Calculated properties

trifluoroacetylacetone (enol) adsorbed on Si(100)-(2×1), with one Cl on each dimer atom, coverage 0.85 per nm², intact by RPBE-D3//r2SCAN+rVV10 (remark: not checked against measurements) → adsorption energy (negative if bound) -0.33 eV
EtSH adsorbed on hydroxylated monoclinic HfO2(-111), with 2.3 terminal OH, 2.3 bridging OH and 2.3 H2O per nm², coverage 0.76 per nm², intact by RPA+rSE@PBEsol//r2SCAN+rVV10 (remark: not checked against measurements) → adsorption energy (negative if bound) -0.96 eV